Simulation summary

Compound & Space group & Case & Functional & Result \\
\hline
orthorhombic Al3Te3I & Pnma, no. 62 & - & r2SCAN+rVV10 & shear modulus 10.6 GPa; elastic modulus 26.4 GPa; Poisson ratio 0.25; ρ_calc 4.25 g/cm^3; bulk modulus 16.0 GPa; universal anisotropy 1.1 \\
rhombohedral In2Ag4MgCa & R-3m, no. 166 & - & r2SCAN & unscreened Drude plasma frequency ħω_p 6.26 eV; minimum unscreened plasma energy over polarizations 5.96 eV; energy of the lowest plasmon mode 10.34 eV; plasmonic quality factor −ε_1/ε_2 at 633 nm 0.75; solar absorptance α_s (opaque) 27 %; daylight transmission at 10 nm thickness 26 % \\
Ti3Fe5B2 & P4/mbm & - & r2SCAN & magnetic moment per atom 0.34 μB/atom \\
cubic Fe4ZrMg & F-43m, no. 216 & - & r2SCAN + SOC & spin magnetisation 1.07 T \\
hexagonal RuY2 & P-62m, no. 189 & ruthenium-99 Mössbauer spectra & r2SCAN & mean isomer shift δ with respect to metallic ruthenium 0.17 mm/s \\
KSrCuF6 & P312 & - & r2SCAN & E_hull 86 meV per atom; atomization energy per atom 4.11 eV per atom; ρ_calc 3.52 g/cm^3 \\
monoclinic V3IBr7 & Cm, no. 8 & - & r2SCAN+U+rVV10 shifted to the HSE06 gap & static index of refraction (electronic only) 2.40; electronic contribution to the dielectric constant 5.76; refractive index n (λ = 589 nm) 2.14; static electronic birefringence 0.511; refractive-index anisotropy at 589 nm 0.235; direct-transition absorption onset at α = 1 × 10⁴ cm⁻¹ 1.24 eV \\
monoclinic NpAg2Na2Te4 & C2/m, no. 12 & neptunium-237 Mössbauer spectra & r2SCAN+rVV10 & δ_IS (Np, rel. to NpAl2) 8 mm/s \\